DFT results

formula  symmetry  system  theory  remark  result
tetragonal ZnCu₂Ni  P4/mmm, no. 123  +1% biaxial strain in the (001) plane  r²SCAN  -  near-Fermi-level density of states (DOS, window half-width ≈ 0.2 eV) 0.269 states/eV per atom; ⟨v_F⟩ 6.711 10⁵ m/s; E_strain 1.363 meV/atom; average in-plane stress (tensile positive) 1.839 GPa
tetragonal Zr₂Ag  I4/mmm, no. 139  -  r²SCAN  -  near-Fermi-level density of states (DOS, window half-width ≈ 0.2 eV) 0.528 states/eV per atom; ⟨v_F⟩ 4.373 10⁵ m/s
BaSrMgReO6  F-43m  -  LAK  -  near-Fermi-level density of states (DOS, window half-width ≈ 0.2 eV) 0.361 states/eV per atom; spin polarization ratio near the Fermi energy 100 %; maximum site-projected spin moment 0.954 Bohr magnetons
tetragonal cadmium oxide (CdO)  P4/nmm, no. 129  on the lattice of SnO  rev-vdW-DF2  -  near-Fermi-level density of states (DOS, window half-width ≈ 0.2 eV) 0.622 states/eV per atom
tetragonal InCuPt₂  P4/mmm, no. 123  -  PW91  -  near-Fermi-level density of states (DOS, window half-width ≈ 0.2 eV) 0.270 states/eV per atom; ⟨v_F⟩ 5.728 10⁵ m/s
trigonal IrRu  P3m1, no. 156  -  GGA-PBE  -  near-Fermi-level density of states (DOS, window half-width ≈ 0.2 eV) 0.876 states/eV per atom
AgCd2AlO4  P2/m  -  GGA-PBEsol  doubtful  near-Fermi-level density of states (DOS, window half-width ≈ 0.2 eV) 0.038 states/eV per atom
eta2-AlCu  C2/m  +1.6% uniaxial strain along [100]  GGA-PBEsol  -  near-Fermi-level density of states (DOS, window half-width ≈ 0.2 eV) 0.206 states/eV per atom; E_strain 1.808 meV/atom; uniaxial stress (tension positive) 2.489 GPa
fcc Ir  Fm-3m  at 10 GPa  GGA-PBE  -  near-Fermi-level density of states (DOS, window half-width ≈ 0.2 eV) 0.884 states/eV per atom; ⟨v_F⟩ 8.116 10⁵ m/s
VTa  P-3m1  -  LDA  -  near-Fermi-level density of states (DOS, window half-width ≈ 0.2 eV) 1.581 states/eV per atom; ⟨v_F⟩ 2.292 10⁵ m/s
rhombohedral CoRuMo₄  R-3m, no. 166  at 6 GPa  r²SCAN  -  near-Fermi-level density of states (DOS, window half-width ≈ 0.2 eV) 1.176 states/eV per atom
rhombohedral titanium aluminide (TiAl)  R-3m, no. 166  -  AM05  -  near-Fermi-level density of states (DOS, window half-width ≈ 0.2 eV) 1.095 states/eV per atom; ⟨v_F⟩ 2.945 10⁵ m/s; energy difference ΔE with respect to the P-6m2 phase 67.55 meV/atom
Li2NiAlO4  C2/m  +3% biaxial strain in the (001) plane  GGA-PBEsol  -  near-Fermi-level density of states (DOS, window half-width ≈ 0.2 eV) 0.183 states/eV per atom; spin polarization ratio near the Fermi energy 99.85 %; maximum site-projected spin moment 0.729 Bohr magnetons; E_strain 10.71 meV/atom; average in-plane stress (tensile positive) 7.094 GPa
AuPb4  Ccce  started as Ccce  GGA-PBEsol  -  near-Fermi-level density of states (DOS, window half-width ≈ 0.2 eV) 0.500 states/eV per atom
cubic ordered GaSb₀.₇₅P₀.₂₅  P-43m, no. 215  +1% biaxial strain in the (001) plane  GGA-PBEsol  -  near-Fermi-level density of states (DOS, window half-width ≈ 0.2 eV) 0.021 states/eV per atom; E_strain 1.114 meV/atom; average in-plane stress (tensile positive) 0.903 GPa
monoclinic Sn₂In₃AuAg₂  Pm, no. 6  on the lattice of Ag2CuIn3Sn2  TPSS  -  near-Fermi-level density of states (DOS, window half-width ≈ 0.2 eV) 0.349 states/eV per atom